Simulation summary

## interstitial O in amorphous In-Zn oxide (In:Zn = 5:1)
DFT-r2SCAN results
remark: a learned potential made the glass; not checked against measurements, and a related check on crystals missed
SD of the (0/-2) CTL over sites: 0.13 eV
standard deviation across defect sites of the 0/-2 thermodynamic transition level measured from the valence band edge: 0.19 eV

## H_i in a-In-Zn-O (In:Zn = 1:5)
DFT-r2SCAN results
remark: a learned potential made the glass; not checked against measurements; the RPA puts such levels lower in energy; some of its traps are shallow in r2SCAN, and may ionise in a larger cell
SD of the (+1/-1) CTL over sites: 0.18 eV
SD of the (+1/-1) CTL over sites, with any downhill hop taken in both charge states: 0.22 eV

## interstitial H in amorphous In-Hf oxide (In:Hf = 5:1)
DD-PBE0 results
remark: a learned potential made the glass; not checked against measurements; some of its traps are shallow in r2SCAN, and may ionise in a larger cell
SD of the (+1/-1) CTL over sites: 0.25 eV
SD of the (+1/-1) CTL over sites, with any downhill hop taken in both charge states: 0.23 eV